We ran r2SCAN with spin-orbit coupling on tetragonal ZnBe3Te4 [I-42m] and found that its linear spin-splitting coefficient at the conduction band minimum (r2SCAN) is 0.01 eV Å, its r2SCAN Rashba fraction of the CBM spin texture is 0.00 % and its valley splitting Δv of the valence band edge at the r²SCAN level is 0.000 meV.
When rhombohedral ZnInAsTe [R3m] is calculated with r2SCAN with spin-orbit coupling, the linear spin-splitting coefficient at the conduction band minimum (r2SCAN) is 0.47 eV Å, the r2SCAN Rashba fraction of the CBM spin texture is 100 %, the fraction of the CBM spin texture along a single axis (r2SCAN) is 50 %, the r2SCAN overall share of conduction-band-edge spins along a single axis is 50 % and the valley splitting Δv of the valence band edge at the r²SCAN level is 0.000 meV.